Computed values

[CH3][N]1[Si]2[N]([CH3])[C]12[CH3] adsorbed on Ru(10-11) | rev-vdW-DF2 (remark: a bond is so stretched that an adsorbate may be little more than its pieces) | net Bader charge on the adsorbate: 0.00 e | work function change on adsorption (one adsorbate per 0.93 nm²): -1.24 eV | highest harmonic wavenumber of the adsorbate: 3030 cm-1